Simulation summary

HSE06 gives Ti3AgTe6 [R-3] a D(E) averaged from about 0.2 eV below to about 0.2 eV above E_F of 0.408 states/eV per atom. PBEsol gives MgCuP(11-20) surface [P6_3mc] (film 11.8 angstroms in thickness) an ionisation energy of 3.78 eV. MGGAC gives a Na-for-Sc substitution (site 1 of 2) in Y3ScO6 [R-3] (1 in 4) a total magnetization of the cell of 2 μ_B and a maximum site-projected spin moment of 0.177 μ_B. PBEsol gives a neutral Y vacancy (V_Y) (7-fold site) in Y4RuIr2 [R-3m] (28-atom host supercell) a D(E) averaged from about 0.4 eV below to about 0.4 eV above E_F of 0.625 states/eV per atom. r2SCAN+D3(BJ) predicts that SiS [Cmc2_1] has a computed energy gap of 0.22 eV. PBEsol predicts that a neutral F interstitial defect (F_i) in α-B2O3 [P3_121] (45-atom host supercell) has a total magnetization of the cell of 1 μ_B and a maximum site-projected spin moment of 0.363 μ_B. vdW-DF gives Ti4C2GeSn [P-6m2] a D(E) averaged from about 0.2 eV below to about 0.2 eV above E_F of 0.436 states/eV per atom. HSEsol gives a Cd-on-Al substitution (Cd_Al) (site 1 of 2) in Ni4ZnAl3 [P4/mmm] (on 1 of 12 sublattice sites) a D(E) averaged from about 0.4 eV below to about 0.4 eV above E_F of 0.340 states/eV per atom. BEEF-vdW gives Ta2VRu5(100) surface [Pbam] (film 10.7 angstroms in thickness) a work function of 4.30 eV. HSE06 gives Fe5Co3Pd2(101) surface [P4/mmm] (film 10.8 angstroms in thickness) a work function of 4.07 eV. SevenNet-l3i5 (machine-learned potential) gives Zr4CuSe4S4(001) surface [F-43m] (film 15.6 angstroms in thickness) a surface energy of 0.40 J/m^2. PBEsol+DMFT gives Mo substituting for Ta in TaCo2Al [Fm-3m] (1 in 8) a largest lasting magnetic moment of any d shell in the paramagnetic regime of 0.585 μ_B and a highest instantaneous on-site magnetic moment of the d electrons of 1.767 μ_B. rev-vdW-DF2 predicts that a neutral Se vacancy (V_Se) (site 4 of 4) in Hf3TaS4Se4 [Cm] (24-atom host supercell, chemical potentials taken from the elemental phases) (remark: doubtful: it includes the strain energy of another functional's geometry) has a formation energy of 3.64 eV. HSE06 gives Pb5STe4(010) surface [C2/m] (film 4.5 angstroms in thickness) a surface energy of 0.17 J/m^2. r2SCAN predicts that GeSi2C2Sn [P1] has a unit-cell parameter a of 4.971 Å, a unit-cell parameter b of 4.992 Å and a unit-cell edge length c of 7.765 Å. rev-vdW-DF2 predicts that a neutral Ga-on-Pd antisite (Ga_Pd) in MgPdGa [P-6m2] (36-atom host supercell) has a D(E) averaged from about 0.4 eV below to about 0.4 eV above E_F of 0.317 states/eV per atom.